{"compound": "K2PtCl4(111) [P4/mmm] on CaHBr(001) [P4/nmm]", "method": "r2SCAN+rVV10 with HSE06 band edges", "valence band discontinuity ΔE_v (positive if higher in K2PtCl4) [eV]": 0.767, "conduction band discontinuity ΔE_c (positive if higher in K2PtCl4) [eV]": -1.32}
{"compound": "SrGd2O4(001) [Pnma] on ScAlN2(010) [Pmc2_1] [wurtzite (10-10)]", "method": "r2SCAN+rVV10 with HSE06 band edges", "remark": "4f levels left out", "valence band discontinuity ΔE_v (positive if higher in SrGd2O4) [eV]": -2.09, "conduction band discontinuity ΔE_c (positive if higher in SrGd2O4) [eV]": -1.21}